First-principles data

the gas-phase ion-pair formation e⁻ + Mo(NtBu)2(NMe2)2 → Mo(NtBu)2(NMe2)⁺ + NMe2⁻ + e⁻ was studied in B2GP-PLYP-D3(BJ)//ωB97X-D3(BJ) (remark: not checked against measurements), where its thermochemical threshold energy at 0 K equals 8.93 eV.